Y2HfN3 [No. 164] / DFT (r2SCAN) / ρ: 8.20 g/cm^3 / E_compound − E_competing phases: 41 meV per atom / cohesive energy of the solid: 6.77 eV per atom / electronic density of states at the Fermi level N(E_F): 0.16 per eV per atom
Ba2SnP2Te [No. 62] / r2SCAN+rVV10 / ρ: 4.84 g/cm^3 / E_compound − E_competing phases: 154 meV per atom / cohesive energy of the solid: 3.99 eV per atom
Mn2Ir2Au2Al [No. 139] / DFT (r2SCAN) / ρ: 14.49 g/cm^3 / cohesive energy of the solid: 4.98 eV per atom / electronic density of states at the Fermi level N(E_F): 0.285 per eV per atom
TiOsCl6 [No. 43] / r2SCAN+U / ρ: 4.26 g/cm^3 / E_compound − E_competing phases: 78 meV per atom
TiW2Sn [No. 129] / DFT (r2SCAN) / ρ: 11.82 g/cm^3 / E_compound − E_competing phases: 171 meV per atom / cohesive energy of the solid: 5.98 eV per atom / electronic density of states at the Fermi level N(E_F): 0.62 per eV per atom
MnP-type PdGe / DFT (r2SCAN) / ρ: 9.21 g/cm^3 / E_compound − E_competing phases: -30 meV per atom / cohesive energy of the solid: 4.40 eV per atom / electronic density of states at the Fermi level N(E_F): 0.25 per eV per atom
Mn2InSbO6 [No. 1] / r2SCAN+U / ρ: 5.89 g/cm^3 / E_compound − E_competing phases: -18 meV per atom
Cs2YNi4Ge4 [I4/mmm] / r2SCAN+rVV10 / ρ: 5.30 g/cm^3 / E_compound − E_competing phases: 99 meV per atom / cohesive energy of the solid: 4.19 eV per atom / electronic density of states at the Fermi level N(E_F): 0.77 per eV per atom
CaSb2O4 [No. 12] / DFT (r2SCAN) / ρ: 4.77 g/cm^3 / cohesive energy of the solid: 4.66 eV per atom
Mn7Pd9 [No. 139] / DFT (r2SCAN) / ρ: 9.43 g/cm^3 / E_compound − E_competing phases: -9 meV per atom / cohesive energy of the solid: 4.24 eV per atom / electronic density of states at the Fermi level N(E_F): 0.25 per eV per atom
VSbO5 [No. 15] / r2SCAN+rVV10 / ρ: 4.25 g/cm^3 / E_compound − E_competing phases: -12 meV per atom / cohesive energy of the solid: 5.15 eV per atom
ordered Ba1.5Sr0.5C3 [No. 2] / r2SCAN+rVV10 / ρ: 4.87 g/cm^3 / E_compound − E_competing phases: 9 meV per atom / cohesive energy of the solid: 5.64 eV per atom
Sm9Fe8Ge12O48 [No. 5] / DFT (r2SCAN) / ρ: 5.93 g/cm^3 / E_compound − E_competing phases: 34 meV per atom / electronic density of states at the Fermi level N(E_F): 0.34 per eV per atom
Ta3Re2 [No. 139] / DFT-PBEsol / ρ: 18.68 g/cm^3 / E_compound − E_competing phases: -7 meV per atom / electronic density of states at the Fermi level N(E_F): 0.25 per eV per atom
alpha-PbO2-type SnO2 [No. 60] / r2SCAN+rVV10 / ρ: 7.08 g/cm^3 / E_compound − E_competing phases: 13 meV per atom / cohesive energy of the solid: 4.99 eV per atom [measured: SnO2 (cassiterite, P42/mnm): density = 7 g/cm³ (synthetic); SnO2 (tetragonal, P42/mnm): cohesive energy = 4.7372 eV per atom (0 K)]
Ac5Sb4F3 [C2] / r2SCAN+rVV10 / ρ: 7.56 g/cm^3 / cohesive energy of the solid: 5.22 eV per atom